Calculated properties

When an ordered monolayer of the carboxylic acid C12H22O2 (R-COOH → RCOO* + H*, R = undec-10-enyl, H* on a surface anion) on bare anatase TiO2(101) (5.17 molecules per nm², 2 per cell) is calculated with rev-vdW-DF2 (remark: this kind of calculation missed its lab check; such tilts were far too large), the avg. tail tilt vs. surface normal is 28 deg.
When the gas-phase dissociative electron attachment e⁻ + WCl5(NEt2) → WCl5⁻ + NEt2 is calculated with PBE0-D3(BJ)//ωB97X-D3(BJ) (remark: not checked against measurements), the thermochemical reaction threshold ΔE(0 K) is -1.22 eV.
When the complex formed by a Sr-on-Hf substitution and a Si-on-Hf substitution in ordered Hf0.5Zr0.5O2 (Pc, No. 7) (polar o-phase, (001) planes stacked Hf/Zr/Hf/Zr, q = -1, spin state S = 1/2, local symmetry ~C1) is calculated with HSE06 (remark: this charge is never the stable one), the integrated spin density summed over all Hf sites is -0.01 electrons, the integrated spin density summed over all O sites is 1.02 electrons, the integrated spin density summed over all Si sites is 0.00 electrons, the integrated spin density summed over all Sr sites is 0.01 electrons and the integrated spin density summed over all Zr sites is -0.01 electrons.
We ran rev-vdW-DF2 on atomic I adsorbed on Al-terminated θ-CuAl2(001) precovered with 6.2 C2H5 per nm² (slab cell with a surface area of 1.46 nm²) (remark: the surface itself rearranges; the layer has a lower arrangement that the search missed) and found that its shortest I–Al bond length between adsorbate and surface is 2.72 Å.
We ran r²SCAN+rVV10//rev-vdW-DF2 on TaI5* + Al* → TaI4* + AlI* on Al-terminated Al3Ta(110) with an Al precoverage of 17.2 per nm² (slab cell with a surface area of 1.4 nm²) (remark: the same calculation in rev-vdW-DF2 missed its lab check on clean surfaces' barriers; the surface itself rearranges; close to its periodic image, so may depend on the cell's size; the barrier may be too low, as DFT didn't follow the whole path; a lower minimum lies just before the saddle; DFT didn't follow the whole path) and found that its activation energy Ea (reference: reactants adsorbed separately) is 0.19 eV.
We ran r2SCAN on a Ga atom (bonded to 4 O; 3.98 Å from the defect) at interstitial H (charge -1; as a hydroxyl; nearest metals Ga at 2.4 Å, Zn at 2.5 Å, Zn at 2.7 Å, Ga at 3.2 Å and Ga at 3.2 Å) in gallium zinc oxide (amorphous, 2 Ga per 1 Zn) (remark: not checked against measurements; a learned potential made the glass; metals trap two of the electrons; without the cell's charged background, about 0.2 eV higher per unit of positive charge; with the core hole its sign may differ) and found that its Ga 1s BE shift (initial state only) vs. mean Ga BE of the defect-free film is 0.07 eV and its initial-state contribution to the Ga 1s binding energy shift, referenced to the same atom with no defect present is 0.00 eV.
We ran r²SCAN with a full core hole on an O atom (neighbours Zn at 2.11 Å (which has 5 O), In at 2.15 Å (5 O), In at 2.19 Å (6 O), In at 2.25 Å (6 O)) in indium zinc oxide (amorphous, 1 In per 5 Zn) (defect-free, quenched sample 1, rearranged to a lower-energy structure, broadened by 1 eV, energy axis aligned to the experimental ZnO peak) (remark: not checked against measurements; a learned potential made the glass) and found that its O K-edge absorption intensity at the top of peak 1 of 3 (as a cross section) is 1.05 Mb, its O K-edge XANES peak height (absolute cross section, 2nd of 3 peaks) is 0.82 Mb and its peak absorption cross section σ_peak at the oxygen K edge (3rd peak out of 3) is 0.54 Mb.
We ran HSE06 on r²SCAN geometries on an O atom (of a hydroxyl; neighbours In at 2.16 Å (which has 6 O), Zn at 2.21 Å (5 O), In at 2.27 Å (6 O); H at 0.993 Å; 0.99 Å from the defect) at interstitial H (charge -1; as a hydroxyl; nearest metals Zn at 2.4 Å, Ga at 2.4 Å, In at 2.6 Å, In at 2.8 Å and Zn at 3.0 Å) in amorphous indium gallium zinc oxide with an atomic ratio of In:Ga:Zn = 2:1:3 (remark: such values missed their lab check; a learned potential made the glass; metals trap two of the electrons, and in HSE06 such forms are almost never as stable as charge +1; the sign means little, as η is near 1) and found that its electric quadrupole coupling constant C_Q of the O-17 nucleus is -4.57 MHz and its electric field gradient asymmetry parameter is 0.92.
When wurtzite Al0.75Sc0.25N with Si on 6.25% of the cation sites and compensating vacancies on 2.08% of the cation sites ((0001) film at -3% biaxial strain, one quasi-random Al32Sc12Si3N48 cell, lowest unconstrained path found for polarization reversal in 48 formula units) is calculated with HSE06 on r²SCAN+rVV10 geometries, the calculated bandgap (at the transition state) is 3.71 eV.
We ran r2SCAN on N on Si's site with added H near the interface of nitrided SiO2 on Si(001) (2.6 Å on the silicon side of interface no. 1) (remark: one site in one model; includes a wider rearrangement of the stack; not checked against measurements) and found that its energy released on capture of an interstitial H atom from 8.6 Å inside the Si (EC − EF = 0 in Si) is 2.42 eV.
We ran PBEsol on the band of the Al-Cl stretch of Cl bonded to Al and Ir (one mode per cell) at the reacting site after the step AlCl3 → AlCl2* + Cl* on clean Ir(111) (1.0 nm² per periodic cell) (remark: not checked against measurements; the product may have lower forms) and found that its integrated IR absorption intensity per cell, polarised along the surface normal is 4.7 km/mol.
When Si on C's site near the interface of SiO2 on 4H-SiC(1-100) (2.1 Å into the 4H-SiC from interface 2, at a site bonded to 4 Si) is calculated with TASK (remark: one site in one model; one charge is only metastable; includes a wider rearrangement of the stack; its depth differs with its charge; the same calculation in HSE06 missed its lab check), the trap energy ET − EV for the +3/+2 transition, with EV of 4H-SiC is -0.46 eV.
We ran r2SCAN on a Ga atom (with a share of the trapped electrons; neighbours O at 1.88, 1.92 and 1.93 Å; nearest metal Ga at 2.78 Å; 1.42 Å from the defect) at an O vacancy (charge 0; the missing O was bonded to 3 Ga; nearest metals Ga at 1.4 Å, Ga at 1.7 Å, Ga at 2.5 Å, Ga at 3.3 Å and Ga at 3.4 Å) in amorphous Ga2O3 (remark: such values missed their lab check; a learned potential made the glass) and found that its ⁷¹Ga quadrupole coupling constant (C_Q) is -22.9 MHz and its electric field gradient asymmetry parameter is 0.21.
We ran RPBE on rescaled r²SCAN geometries on a freestanding 0.22 nm (110) film of Ru2Al3 (I4/mmm, No. 139) (conduction along [1-1-1] at 300 K, thickness of 1 atomic plane) (remark: not checked against measurements) and found that its ballistic conductance per unit width is 2.39 G₀/nm, its area-specific ballistic conductance G_bal/A is 0.841 ×10¹⁵ S/m², its Sharvin conductance per unit area relative to the bulk value is 2.61, its σ/σ_bulk in the constant relaxation time approximation with τ = τ_bulk is 2.61 and its percentage of ballistic conductance from the spin channel that dominates transport is 50 %.
We ran DD-RSH-CAM on a P-on-In substitution in ordered In0.25Al0.75As (P-43m, No. 215) (ordered alloy) and found that its ZPL for capture of a valence-band hole (initial charge state 0) is 1.29 eV, its Franck-Condon shift dFC for capture of a hole by a center of charge 0 is 0.17 eV, its mean energy of the phonons coupled to hole capture by a centre of charge 0 is 33 meV, its lower-bound Huang-Rhys factor for capture of a hole by the defect with charge 0 is 5.1, its classical barrier ΔEb for non-radiative hole capture in the 0 charge state is 1.89 eV and its luminescence band maximum for radiative capture of a hole by the defect with charge 0 is 1.13 eV.
We ran transition-state theory on RPBE//r²SCAN+rVV10 on the reaction O-Fe(iPr-amd)* + H2O + H2O → O-Fe(OH)* + HiPr-amd + H2O (co-reactant's ligand exchange; following O-H* + Fe(iPr-amd)2 → O-Fe(iPr-amd)* + HiPr-amd; the grafted Fe is bonded to one O and one OH of the surface; iPr-amd = N,N'-diisopropylacetamidinato) on low-cristobalite SiO2(101) with 4.9 single silanol groups per square nanometre (in-plane supercell area 1.63 nm²) (remark: r2SCAN+rVV10 missed its lab check on barriers; the products lie above the transition state) and found that its log10 of the rate constant in s⁻¹ from the adsorbed state at 100 °C is 11.2, its log10 of the rate constant in s⁻¹ from the adsorbed state at 200 °C is 11.3, its log10 of the rate constant in s⁻¹ from the adsorbed state at 300 °C is 11.4 and its log10 of the rate constant in s⁻¹ from the adsorbed state at 400 °C is 11.5.
We ran binary-encounter-Bethe (BEB) theory on G0W0 levels//ωB97X-D3(BJ) on gaseous [MgF2]2 (name: magnesium difluoride dimer) (remark: not checked against measurements) and found that its energy of the electron-impact ionisation cross-section maximum is 104 eV.
We ran HSE06 on r²SCAN geometries on an O atom (bonded to 1 In, 1 Ga and 1 Zn; 3.82 Å from the defect) at interstitial H (charge +1; as a hydroxyl; nearest metals In at 2.3 Å, In at 2.6 Å, In at 2.7 Å, In at 2.9 Å and In at 3.3 Å) in amorphous indium gallium zinc oxide with an atomic ratio of In:Ga:Zn = 3:1:1 (remark: such values missed their lab check; a learned potential made the glass; includes a lasting rearrangement of the glass) and found that its electric quadrupole coupling constant C_Q of the O-17 nucleus is 5.80 MHz.
We ran r²SCAN ΔSCF on r²SCAN+rVV10 geometries on an O atom (bonded to H and C; donating an H bond to N, donating an H bond to O) of intact adsorbed acetylacetone (enol) on aminated monoclinic HfO2(001), with 3.8 bridging NH2 and 3.8 bridging OH per nm² (coverage 0.95 per nm²) (remark: not checked against measurements; the surface is metastable, as it has a lower form; at best metastable, as a reacted form is lower) and found that its ΔEB O 1s vs. gas-phase Hacac O bonded to H and C is -0.05 eV, its initial-state part of the O 1s shift (relative to O bonded to H and C in gaseous Hacac) is 1.05 eV and its final-state (screening) part of the O 1s shift (relative to O bonded to H and C in gaseous Hacac) is -1.10 eV.
We ran HSE06 on a Si vacancy near the interface of SiO2 on Si0.75Ge0.25(110) strained to Si (2.6 Å into the Si0.75Ge0.25 from interface 2, at a site bonded to 2 Ge + 2 Si) (remark: one site in one model; this method missed its lab check) and found that its isotropic hyperfine coupling constant A_iso of the 73Ge nucleus with the most spin density, charge state -1 is -148.5 MHz.
When a Mo-on-Al substitution in rhombohedral LaAlO3 (R-3c, No. 167) is calculated with HSE06 (remark: less sure for a partly filled d or f shell; r2SCAN misplaces the host's 4f levels; the host's gap may be too narrow), the transition level ε(0/−1) measured from the VBM is 5.24 eV and the transition level ε(0/−1) measured down from the CBM is 0.24 eV.
When polar orthorhombic (Pca21) HfO2 with Sc on 9.38% of the cation sites and V on 9.38% of the cation sites (stress-free, one quasi-random Hf26Sc3V3O64 cell, uniform polarization reversal with oxygen crossing the cation planes, through Pbcm) is calculated with PBEsol (remark: the same calculation in r2SCAN+rVV10 missed its lab check; real films switch at far lower fields), the intrinsic Ec from the steepest slope of the path (forward) is 14.9 MV/cm and the intrinsic coercive field from max. dE/dP along the path, backward switching is 12.9 MV/cm.
When the reaction AlH3(N(CH3)3)* → AlH2(N(CH3)3)* + H* on Rh(111) precovered with 2.5 Me-amd per nm² (1.57 nm² cell, Me-amd: N,N'-dimethylacetamidinate) is calculated with harmonic transition-state theory on r²SCAN+rVV10//rev-vdW-DF2 (remark: the same calculation in rev-vdW-DF2 missed its lab check on clean surfaces' barriers; the slab's lower magnetic state isn't used; may be too fast, as any rise to the separated fragments isn't counted), the log₁₀ of the reaction probability per gas-surface collision at 300 °C, without blocking by the layer is 0.0.
When the reaction SiH3Cl(g) → SiH3* + Cl* (dissociative adsorption) at the two atoms of one dimer (bare Ge and bare Ge) on otherwise Cl-passivated Ge(001)-2×1 surface (in-plane supercell area 2.56 nm²) is calculated with r²SCAN+rVV10, the ΔZPE‡ (transition state minus adsorbed state) is -0.01 eV, the change in the transition-state energy on including ZPE, versus separated reactants is 0.02 eV, the ΔZPE_ads before reaction is 0.03 eV and the zero-point energy correction to the reaction energy from the separated reactants to the product is 0.02 eV.
When the aqueous cleavage of the W-O bond of WO2(OH)-OWO2OH (a cluster model of WO3) by acid hydrolysis with H3O⁺ (1 further explicit water, etchant at 1 mol/L, hydrolysis) is calculated with ωB97M-V/SMD//B3LYP-D4 (remark: this method missed its lab check; rough, as its top isn't a saddle; the metal has fewer neighbors than in many solids, so may react far more easily than its film; the metal may hold too few waters; with so few waters the barrier may be far off; ωB97M-V's barriers on metals are below measured ones; forms with a further bridge, which can be much lower, were left out), the gas-phase electronic contribution to the activation free energy at 25 °C is -114.7 kJ mol⁻¹, the continuum solvation contribution to ΔG‡ at 25 °C is 98.9 kJ mol⁻¹, the ZPE contribution to ΔG‡ at 25 °C is 11.1 kJ mol⁻¹, the thermal correction to ΔH‡ at 25 °C (ZPE not included) is -1.8 kJ mol⁻¹ and the entropy correction (-TΔS) to the Gibbs activation energy at 25 °C is 49.9 kJ mol⁻¹.
When interstitial Nb in amorphous Ru50Zr50 (starting positions at the largest voids, after relaxation, mean over sites) is calculated with PBEsol on r²SCAN geometries (remark: the same calculation in r2SCAN missed its lab check; a learned potential made the glass; some hops end in hardly any well; single hops understate the barrier to diffusion), the migration barrier of the lowest-energy single hop, relative to its starting site is 1.30 eV.
When HCOOH* → COOH* + H* on Mo(110) precovered with 2.9 (CH3)3CN/nm² (slab cell with a surface area of 1.75 nm²) is calculated with rev-vdW-DF2 (remark: this method missed its lab check on clean surfaces' barriers), the energy barrier for the surface reaction from the adsorbed initial state is 0.18 eV and the ETS − E(separately adsorbed products) is 0.91 eV.
We ran HSE06 ΔSCF on r²SCAN geometries on a metal with a share of the trapped electrons at an O vacancy holding one H (charge -1; with two electrons trapped on metals) in indium gallium oxide (amorphous, 3 In per 1 Ga) (remark: not checked against measurements; a learned potential made the glass; without the cell's charged background, about 0.2 eV higher per unit of positive charge; most sites may ionize in a larger cell; some sites aren't minima in HSE06; some sites include a lasting rearrangement of the glass; most sites are probably less stable than at charge +1) and found that its In 3d XPS binding-energy shift from the element's average in the defect-free film (mean over the 3 sites 3-fold coordinated by O) is -0.41 eV, its In 3d XPS binding-energy shift from the element's average in the defect-free film (mean over the 14 sites 4-fold coordinated by O) is -0.60 eV and its In 3d XPS binding-energy shift from the element's average in the defect-free film (mean over the 6 sites 5-fold coordinated by O) is -0.49 eV.
We ran r2SCAN on decohesion between adjacent (0001) planes in Ti5Si3 (P63/mcm, No. 193) (Mn5Si3-type structure, cut between atomic planes 1.28 Å apart, with Ti outermost on one side and Ti and Si on the other) (remark: r2SCAN probably overstates the clean faces' magnetism) and found that its largest local moment μ_max for a cleavage gap opened by 1.9 Å without relaxation is 1.05 μB, its largest local moment μ_max for a cleavage gap opened by 2.6 Å without relaxation is 1.09 μB, its largest local moment μ_max for a cleavage gap opened by 3.6 Å without relaxation is 1.12 μB and its largest magnetic moment on any atom after complete rigid separation is 1.16 μB.
We ran PBEsol on Cu diffusion along the coincidence-site-lattice interface between Ir(111) and O-terminated α-quartz SiO2(0001) (13:4 heterointerface supercell, azimuthal angle 13.9°, misfit strain of -0.4% and -0.4% accommodated in SiO2) (remark: the same calculation in r2SCAN missed its lab check; an idealized interface) and found that its substitutional Cu energy relative to the most stable Cu site there is 0.00 eV, its energy of the Cu_Ir–V_Ir pair relative to the most stable Cu state there is 0.26 eV and its ΔE of the Cu interstitial or interstitialcy vs. the most stable Cu configuration there is 0.27 eV.
When SiH3SiH2 on the Si-terminated (111) surface of CoSi2 precovered with 5.4 Co/nm² (slab cell with a surface area of 1.12 nm²) is calculated with optB88-vdW//rev-vdW-DF2 (remark: the same calculation in rev-vdW-DF2 missed its lab check on clean surfaces; a bond is so stretched that an adsorbate may be little more than its pieces), the change in adsorption energy relative to the clean surface (positive = weaker binding) is -1.60 eV.
We ran r2SCAN on a Hf atom (bonded to 5 O at 2.07 to 2.72 Å and 1 C at 2.20 Å; bonded to the added C; 2.7 Å into the monoclinic HfO2(001) from the electrode's outer plane) at C on O's site (1.5 Å outside the electrode's outer plane) in a stack of monoclinic-phase HfO2(001) capacitor with Ti3AlC(001) electrodes (remark: one small model of the interface; atoms move off their sites; the stack's own moments are left out) and found that its Bader charge on Hf in the ground state is 2.27 e and its number of electrons gained by the core-ionized atom in bands within ~1 eV of EF is 0.44.